{"formula": "Ca2Cu4S3Se", "sg": "No. 8", "xc": "PBEsol+U", "remark": "doubtful: it includes the strain energy of another functional's geometry", "energy of mixing from CaCu2S2 and CaCu2Se2 in the P-3m1 structure [meV/atom]": 6.001}